DFT results

periclase (MgO), platinum incorporated on the magnesium sublattice (Pt(Mg)), charge +1, spin 1/2, about D4h symmetry, nucleus: Mg with 6 O at 2.02 to 2.11 Å, 4.28 Å from the atom with the most spin, mean of 2 alike; DFT-HSE06 (remark: the isotropic part lacks core polarization); isotropic HFCC of magnesium-25: -5.40 MHz; ²⁵Mg axial hyperfine parameter b (A∥ = a + 2b): -0.62 MHz
4H-SiC (P63mc), Mg on Si's site next to N on C's site, 4H polytype, charge 0, spin 1/2, on the hexagonal site of C and the quasi-cubic site of Si, about C1 symmetry, nucleus: Mg with 3 C at 2.06 to 2.18 Å and 1 N at 2.07 Å, part of the defect, 2.18 Å from the atom with the most spin; DFT-HSE06 (remark: the isotropic part lacks core polarization); isotropic HFCC of magnesium-25: 5.66 MHz; ²⁵Mg axial hyperfine parameter b (A∥ = a + 2b): -3.39 MHz
monoclinic ZrO2 (P21/c), Mg on Zr's site next to Si on Zr's site, charge -1, spin 1/2, about C1 symmetry, nucleus: Mg with 7 O at 2.04 to 2.42 Å, part of the defect, 4.79 Å from the atom with the most spin; PBEsol on HSE06 geometries (remark: this charge is never the stable one; the isotropic part lacks core polarization); isotropic HFCC of magnesium-25: -0.02 MHz; ²⁵Mg axial hyperfine parameter b (A∥ = a + 2b): -0.10 MHz
cubic diamond (C), magnesium–tin defect pair (Mg(C)–Sn(C)), charge +1, spin 1/2, about Cs symmetry, nucleus: Mg with 9 C at 1.83 to 2.07 Å and 1 Sn at 2.26 Å, part of the defect, 3.71 Å from the atom with the most spin; PBEsol on HSE06 geometries (remark: the isotropic part lacks core polarization); isotropic HFCC of magnesium-25: 0.71 MHz; ²⁵Mg axial hyperfine parameter b (A∥ = a + 2b): -1.15 MHz
monoclinic Ga2O3, hafnium–magnesium defect pair (Hf(Ga)–Mg(Ga)), charge +1, spin 1/2, on the Ga site with 6 O at a mean 2.00 Å and the Ga site with 6 O at a mean 2.00 Å, about C1 symmetry, nucleus: Mg with 6 O at 1.98 to 2.12 Å, part of the defect, 2.12 Å from the atom with the most spin; r2SCAN on HSE06 geometries (remark: the isotropic part lacks core polarization); isotropic HFCC of magnesium-25: 2.12 MHz; ²⁵Mg axial hyperfine parameter b (A∥ = a + 2b): -0.20 MHz
alpha-Al2O3 (R-3c), Hf on Al's site next to Mg on Al's site, charge -1, spin 1/2, about C3 symmetry, nucleus: Mg with 6 O at 1.96 to 2.13 Å, part of the defect, 2.78 Å from the atom with the most spin; PBEsol on HSE06 geometries (remark: the isotropic part lacks core polarization); isotropic HFCC of magnesium-25: -1.94 MHz; ²⁵Mg axial hyperfine parameter b (A∥ = a + 2b): -0.35 MHz
h-BN (P63/mmc), C on N's site next to Mg on B's site, at the measured lattice, charge +1, spin 1/2, about Cs symmetry, nucleus: Mg with 3 N at 2.01 to 2.10 Å and 1 C at 2.10 Å, part of the defect, 2.01 Å from the atom with the most spin; DFT-HSE06 (remark: the isotropic part lacks core polarization); isotropic HFCC of magnesium-25: 6.60 MHz; ²⁵Mg axial hyperfine parameter b (A∥ = a + 2b): -0.57 MHz
Ga1 In1 O4 Zn1 (P2/m, #10), lithium–magnesium defect pair (Li(Zn)–Mg(Zn)), Ga and Zn ordered in rows, charge +1, spin 1, about Cs symmetry, nucleus: Mg with 5 O at 1.97 to 2.17 Å, part of the defect, 4.11 Å from the atom with the most spin; DD-PBE0 on HSE06 geometries (remark: the isotropic part lacks core polarization); isotropic HFCC of magnesium-25: 0.09 MHz; ²⁵Mg axial hyperfine parameter b (A∥ = a + 2b): -0.05 MHz